Simulation summary

Task: estimate the r²SCAN result for a (0001)-oriented CRe3 surface (R-3c, #167).
Answer: work function Φ 5.3 eV

Task: estimate the HSE result for ordered Mg0.75Cd0.25Se (P-43m, #215).
Answer: theoretical smallest valence-to-conduction band separation at the same k-point 3.03 eV and theoretical fundamental gap including spin–orbit effects 2.90 eV

Task: estimate the r²SCAN+rVV10 result for a (001)-oriented AuCuSc surface (Cmcm, #63).
Answer: work function Φ 4.2 eV

Task: estimate the r²SCAN+U result for FeIrO2 (R-3m, #166).
Answer: shear modulus 108 GPa and tensile modulus 280 GPa

Q: What does Boltzmann equation in r²SCAN+U give for MnSnSiO6 (P312) (temperature: 300)?
A: The average frequency-normalised phonon broadening at 300 K from r2SCAN+U Boltzmann transport calculations is 0.57 % and the proportion of κ_lat due to intermode phonon tunnelling at 300 K (Boltzmann transport, r²SCAN+U) is 0.56 %.

Q: What does r²SCAN give for Lu2O7Sn2 (Fd-3m, #227)?
A: The κ_lat along the a axis at 300 K from the phonon Boltzmann equation in r2SCAN is 2.33 W/(m·K), the BTE-calculated b-direction phonon thermal conductivity κph at 300 K in r2SCAN is 2.33 W/(m·K), the κL along c at 300 K (r2SCAN-BTE) is 2.33 W/(m·K), the Λ50 at 300 K (phonon BTE, r2SCAN) is 20.0 nm, the isotopically pure average lattice thermal conductivity at 300 K (r2SCAN, BTE) is 2.34 W/(m·K) and the four-phonon contribution to the total scattering rate of heat-carrying phonons at 300 K (BTE, r2SCAN) is 17.8 %.

Task: estimate the r²SCAN result for C3N2Nb2Ti3 (R3m, #160).
Answer: mass density 6.34 g/cm^3, formation energy ΔEcp relative to the most competing phases 6 meV per atom, E_coh 7.18 eV atom⁻¹ and DOS at the Fermi level 0.13 per eV per atom

Q: What does r²SCAN give for ScZr4B6C2 (R-3m)?
A: The ΔHf is -1.0 eV atom⁻¹.

Task: estimate the r²SCAN+rVV10 result for the (010) surface of CsRbZn2MnTe4 (Ima2).
Answer: ionization potential 4.6 eV

Q: What does HSE06 with spin-orbit coupling give for Rb4Sr3Bi(CO3)4SF3 (Pmm2)?
A: The HSE06 spin-splitting energy ΔE at the CBM is 648 meV, the HSE06 k-linear spin-splitting coefficient at the CBM is 7.15 eV Å, the proportion of Rashba-type spin texture at the CB edge calculated with HSE06 is 50 %, the HSE06 single-axis weight of the spin polarisation at the bottom of the conduction band is 100 %, the overall uniaxial spin fraction at the conduction band minimum in HSE06 is 100 % and the direct–fundamental bandgap difference ΔEg in HSE06 with SOC is 0.04 eV.

Task: estimate the strained cells' levels (r²SCAN, without spin-orbit coupling) result for Cd2Se3Zn (Imm2, #44).
Answer: deformation potential constant for holes 1.9 eV

Q: What does r²SCAN give for Li6MgN2O7U2 (C2/m, #12)?
A: The shear modulus is 69 GPa and the tensile modulus is 169 GPa.

Q: What does r²SCAN give for AuLaPb (P6_3mc, #186)?
A: The shear modulus is 34 GPa and the tensile modulus is 87 GPa.

Q: What does r²SCAN give for CoFeMnNb (F-43m, #216)?
A: The ΔHf is -0.1 eV atom⁻¹.

Q: What does r²SCAN+rVV10 give for the (001) surface of Sc5SiTe5 (C2/m)?
A: The E_surf is 0.7 J m⁻².

Q: What does HSE give for GaGeNbO6 (P42nm)?
A: The magnetic moment per atom is 0.0 μB per atom.

Task: estimate the r²SCAN result for Ca3CoN3 (P6_3/m, #176) (remark: the magnetic order is undecided).
Answer: maximum magnetic moment on an individual atom 2.24 μ_B and magnetisation μ0M 0.00 T

Task: estimate the r²SCAN+rVV10 result for a (40-1)-oriented Ba3Sb surface (C2/m, #12) (remark: perhaps lowered by a distortion).
Answer: E_surf 0.5 J m⁻²

Task: estimate the r²SCAN result for CuOPbSe (P4/nmm, #129).
Answer: ΔHf -0.7 eV atom⁻¹

Q: What does r²SCAN+rVV10 give for Li2S3SeV2 (Pmc2_1, #26)?
A: The bulk modulus B is 63 GPa.

Q: What does r²SCAN give for BaPb2 (P-3m1)?
A: The mass density is 8.03 g/cm^3, the formation energy ΔEcp relative to the most competing phases is -29 meV per atom, the E_coh is 3.21 eV atom⁻¹ and the DOS at the Fermi level is 0.02 per eV per atom.

Q: What does r²SCAN give for ternary skutterudite Ge3Ir2Se3 (R-3)?
A: The average volume per atom is 20 Å³/atom.

Q: What does AMSET without the carriers' screening of phonons (r²SCAN's bands fitted to HSE06's, with spin-orbit coupling) give for LuCuTe2 (P3m1) (temperature: 900, bands: hse06, carriers: electrons, doping: 19)?
A: The Fröhlich scattering rate for electrons in the pristine material at 900 K is 190.2 per ps and the AMSET thermopower at n = 10¹⁹ cm⁻³ and T = 900 K is -542 μV K⁻¹.

Task: estimate the r²SCAN result for ordered PtSe0.25S0.75 (P-42m, #111).
Answer: ΔHf -0.5 eV atom⁻¹